Computed values

At the ωB97M-V/SMD//B3LYP-D4 level, the third transition state in the aqueous cleavage of the Ti-N bond of TiF3-NHTi(OH)3 (a cluster model of the oxidised surface of a nitride of Ti) by H2O2 (keeping its O-O bond) (3 further explicit waters, etchant at 1 mol/L, a path on which the metal first binds the new group; at this point: H transfer) shows a WBI of the Ti–N bond to the leaving group of 0.45, a net atomic charge of the titanium centre from intrinsic atomic orbitals of 1.59 e and an intrinsic atomic orbital (IAO) charge of the departing nitrogen of -0.95 e.
According to HSE, a Ca dopant on a Si site (Ca_Si) in 4H-SiC (4H polytype, charge +1, spin 3/2, on the quasi-cubic site of Si, about Cs symmetry, nucleus: C with 4 Si at 1.87 to 1.90 Å, 2.79 Å from the atom with the most spin, mean of 3 alike) (remark: a state with opposed spins is lower; the ground state is unsure) has a ¹³C hyperfine tensor eigenvalue with the smallest absolute value of 3.33 MHz, an intermediate-magnitude principal value of the ¹³C hyperfine tensor of 3.42 MHz, a principal ¹³C hyperfine coupling constant of largest magnitude of 9.29 MHz and a core-polarization correction to the ¹³C Fermi-contact hyperfine coupling of -2.04 MHz.
At the HISS level, an O vacancy with added N near the interface of monoclinic HfO2(001) on amorphous SiO2 (0.8 Å into the monoclinic HfO2 from interface 2) (remark: one site in one model; a lower state of another sort isn't counted; includes a wider rearrangement of the stack; not checked against measurements) shows a binding energy of N relative to a free N atom (positive if bound), charge state +2 before and after binding of 2.67 eV and a binding energy (positive if bound) relative to a free N atom (Fermi level at the VBM of monoclinic HfO2) of 7.22 eV.
According to RPBE//rev-vdW-DF2, the reaction H2O* → OH* + H* on Ru(10-15) precovered with 2.2 TMM per nm² (1.35 nm² cell, tmm: trimethylenemethane) (remark: the layer rearranges into a lower form than its reference; the layer has a lower arrangement that the search missed; counts from the reactant's rearranged layer; the search may have missed a lower arrangement of the layer) has an activation energy from the adsorbed reactant of 0.78 eV.
At the HSE06 ΔSCF on r²SCAN geometries level, a Ga atom (neighbours O at 1.80, 1.86 and 1.89 Å; H at 1.61 Å; nearest metal Zn at 2.52 Å; 1.61 Å from the defect) at an O vacancy holding one H (charge +1; as H on metal; the missing O was bonded to 2 Ga and 1 Zn; nearest metals Ga at 2.1 Å, Zn at 2.3 Å, Ga at 2.4 Å, Ga at 3.0 Å and Zn at 3.2 Å) in amorphous oxide of Ga and Zn in the atomic ratio 1:2 (remark: not checked against measurements; a learned potential made the glass; includes a lasting rearrangement of the glass; without the cell's charged background, about 0.2 eV higher per unit of positive charge) shows a Ga 2p chemical shift in binding energy, referenced to the average of all Ga sites in the defect-free film of 0.15 eV.
At the r²SCAN on PBEsol geometries level, randomly placed Cl atoms on Al sites in CuAl2 in I4/mcm (2.9 per 100 lattice sites, or 4% of the Al sites) (remark: many defects may have changed form on relaxing) shows a DOS at E_F of 0.30 states/(eV atom).
According to HSE06-D3(BJ)//r²SCAN+rVV10, the ligand transfer O* + TiF4 → O-TiF3* + F*, which hands F to a top Zn atom (originally bonded to 3 O) on unmodified (10-10) surface of B4-type (wurtzite) ZnO (1.34 nm² surface cell) (remark: not checked against measurements; a higher saddle may lie on the way; includes a rearrangement of the surface; the ligand ends on another atom; the saddle may be that of another motion) has a backward reaction barrier of 0.89 eV.
According to r²SCAN+rVV10 on r²SCAN geometries, one impact of a neutral 50 eV Ar atom on bare Cu(111) slab (at peak projectile force in an impact at 75° to the surface normal on a slab at 0 K, incoming line at perpendicular distances of 1.76 and 1.16 Å from two uppermost Cu atoms) (remark: not checked against measurements; one trajectory, not a mean) has a potential energy U, with U = 0 for the slab at rest and the projectile infinitely far away of 3.71 eV.
At the DLPNO-CCSD(T)/CBS//B3LYP-D4 plus ωB97M-V/SMD solvation level, the aqueous cleavage of the Si-H bond of SiH(NH2)2-H (a cluster model of hydrogen-rich nitride or polysilazane) by HF (3 additional explicit water molecules, 1 M etchant, associative mechanism) (remark: this method missed its lab check) shows a Gibbs energy ΔG of the post-reactive complex relative to the reactants at infinite separation (25 °C) of -158.1 kJ/mol.
According to PBE0-D3(BJ)/SMD//B3LYP-D4, Si-O bond breaking by OH⁻(aq) in SiO2 modeled as a Si(OSiH3)F2-OSiH3 cluster (4 additional explicit water molecules, 1 M etchant, associative mechanism) (remark: this method missed its lab check) has a free energy of the pre-reaction complex with respect to the isolated reactants at 25 °C of 35.6 kJ/mol, a ΔG‡(TS1) vs. separated reactants (Si–O formation + H transfer, 25 °C) of 38.5 kJ/mol, a Gibbs free energy of the intermediate (adduct) relative to the separated reactants at 25 °C of -41.9 kJ/mol, a G(TS2) − G(separated reactants) for the Si–O bond-breaking step at 25 °C of 17.3 kJ/mol and a Gibbs energy ΔG of the post-reactive complex relative to the reactants at infinite separation (25 °C) of -34.1 kJ/mol.
At the DD-PBE0 + transition-state theory with r²SCAN prefactors level, interstitial H in amorphous Sn-Zn-O with an Sn/Zn atomic ratio of 1/2 (remark: a learned potential made the glass; the activation energy is too high, to judge by measurements on In-Ga-Zn oxides) shows a standard deviation over samples of the activation energy of the defect's diffusivity at charge +1, 100 to 400 °C of 0.10 eV.
According to HSE06 on r²SCAN geometries, an O atom (bonded to 3 In and 1 Zn; 3.70 Å from the defect) at an O vacancy (charge +2; the missing O was bonded to 3 In and 1 Zn; nearest metals In at 2.0 Å, Zn at 2.4 Å, In at 2.5 Å, In at 2.6 Å and Zn at 3.2 Å) in amorphous oxide of In and Zn in the atomic ratio 2:1 (remark: such values missed their lab check; a learned potential made the glass; the sign means little, as η is near 1) has a ¹⁷O NMR quadrupolar coupling parameter C_Q of -2.10 MHz.
At the ωB97X-D3(BJ) level, the gas-phase protonolysis Rh(Me-amd)(CO)2 + N2H4 → Rh(NH2NH)(CO)2 + HMe-amd (HMe-amd: N,N'-dimethylacetamidine, Me-amd: N,N'-dimethylacetamidinate) shows an entropy change from separated reactants to the transition state on the singlet potential energy surface at 298 K and 1 bar of -179.0 J/(mol K) and a ZPVE term in the enthalpy barrier for the singlet channel with respect to infinitely separated reactants of -2.7 kJ/mol.
According to PBEsol on r²SCAN+rVV10 geometries, a freestanding (-111)-oriented monoclinic Hf0.5Zr0.5O2 (P21/c) thin film with a thickness of 6 cation layers (Hf–Zr alternating planes, no adsorbates, 2 Nd_Hf + 1 V_O / 44 Å², dopants in cation layer 2 counted from the surface) (remark: not checked against measurements; includes a move of the O vacancy to the surface) has a Nd dopant solution energy vs. hexagonal Nd2O3 taken in and monoclinic HfO2 expelled of 0.334 eV per Nd and a Δ(E_vac,near − E_vac,far) on doping (faces near to and far from the dopants) of -0.17 eV.
According to LC-ωPBE-D3(BJ)/SMD//B3LYP-D4, wet-chemical Ge-Si bond oxidation in SiGe (GeH(SiH3)(OH)-SiH3 cluster) by aqueous H2O2 containing HF (3 extra explicit H2O, preassociated etchant at 1 mol/L, multistep oxidation) (remark: this method missed its lab check; ωB97M-V's barriers for Ge and SiGe are far above those from measured etch rates) has a ΔG‡(25 °C, largest rise from reactants or any earlier minimum) of 118.8 kJ/mol and a log₁₀(k_TST/s⁻¹) per bond (25 °C, [preassociated etchant] = 1 M) of -8.0.
According to HSE06 on r²SCAN+rVV10 geometries, a free-standing (001) slab of tetragonal (P42/nmc) Hf0.5Zr0.5O2 with 6 cation layers (hkl for a 3.6 × 3.6 × 5.2 Å cell, Hf/Zr planes alternating, 1 × (O → 2 F) per face per 26 Å²) (remark: not checked against measurements; the film left that phase as it relaxed, and what it became depends on the search; the bare film is only metastable) has an energy of the exchange reaction between the bare film and HF, evolving H2O, per O replaced by 2 F (negative if exothermic) of -2.785 eV.
According to r²SCAN+rVV10 on rescaled PBEsol geometries, the Cu impurity on the (111) surface of cubic Rh in Fm-3m (unreconstructed vicinal (332) surface, close-packed B-type steps (triangular microfacet), terrace width 12.3 Å, one Cu per 8.0 Å of step length, relative to Cu substituting for a surface Rh atom at the terrace center) (remark: not checked against measurements; run without spin, though the metal is nearly magnetic) has a substitutional site energy at a step-edge Rh position of -0.23 eV, an E_site (solute replacing top-layer Rh at the step foot) of 0.29 eV, a site energy as a step-attached adatom (extra Rh atom referenced to the bulk) of 0.00 eV and a site energy as a terrace adatom (extra Rh atom referenced to the bulk) of 0.70 eV.
At the r²SCAN level, vacancy-assisted In migration in cubic Ni1 Si2 in Fm-3m (Si-site substitutional–vacancy pair, vacancy also on the Si site) shows a QTAIM charge of In in the ground-state configuration of 0.62 e, a m_In, lowest-energy state of 0 μB, a defect-induced volume change upon relaxation, lowest-energy state of -0.7 Å3, a closest In-Ni contact in the lowest-energy structure of 2.43 Å and a closest In-Si contact in the lowest-energy structure of 2.75 Å.
According to GGA-PBEsol, the polar Pca2₁ phase of ZrO2 with 6.25 cat.% Eu and compensating vacancies on 1.56% of O sites (no applied stress, one SQS realization with cell contents Zr30Eu2O63) has a mean static relative permittivity at constant strain of 28.1, a long-axis (a) static dielectric constant, strain-clamped of 22.6, an ε_22(0), electronic plus ionic, at fixed strain of 29.0 and a static dielectric constant along the polar c axis at fixed strain of 32.8.
According to HSE06 ΔSCF, a Si atom (bonded to 3 Si at 2.36 Å and 1 Ge at 2.40 Å; 4.1 Å from the defect's centre; 7.6 Å into the Si0.75Ge0.25 from the interface) at interstitial H (charge +1; 8.2 Å into the Si0.75Ge0.25 from the interface) in a stack of pseudomorphic silicon on Si0.75Ge0.25(001) (remark: atoms' shifts narrowly missed their lab check; one small model of the interface; the frozen core made Si's shifts 12% too large in test molecules) has a Si 2p CLS vs. the same atom with the defect absent of 0.29 eV.
At the HSE06 ΔSCF on r²SCAN geometries level, Be on Ga's site next to Sn on Ga's site in wurtzite GaN in P63mc (charge 0, atom: Sn with 4 N at 2.03 to 2.08 Å, part of the defect) (remark: such values missed their lab check, which had only other elements) shows a Sn 3d XPS chemical shift vs. Sn on the Ga site (q = +1) of -0.50 eV.
According to r²SCAN on HSE06 geometries, Se on O's site in monoclinic HfO2 in P21/c (charge +3, spin 1/2, on the O site with 3 Hf at a mean 2.08 Å, about C1 symmetry, nucleus: O with 1 Se at 1.93 Å and 3 Hf at 2.17 to 2.30 Å, 1.93 Å from the atom with the most spin) (remark: this charge is never the stable one; in a test radical the isotropic part was over 25% off the all-electron value) has an isotropic hyperfine interaction with the oxygen-17 nucleus of -37.2 MHz and a ¹⁷O anisotropic HFCC A_aniso (A∥ = A_iso + 2A_aniso) of -24.7 MHz.
According to r²SCAN+rVV10, the reaction GaCH3(g) + H* → GaH(CH3)* (insertion in a surface bond) at a surface Sn atom next to Ge on Ge(001)-(2×1)-H surface (2.56 nm² surface cell) has a Ga-Sn internuclear distance across the new bond in the optimized product structure of 2.61 Å and a Ga-H internuclear distance across the new bond in the optimized product structure of 1.55 Å.
According to PW6B95-D3(BJ)//ωB97X-D3(BJ), the gas-phase reaction CoCp2 + SiCl(OSiH3)3 → CoCpCl + Si(OSiH3)3(cyclo[CHCHCHCHCH]) (second reactant: a molecular model of a chloride; surface modeled: silica) (remark: not checked against measurements) has a H(products) − H(reactants) at 298 K of 73.1 kJ/mol.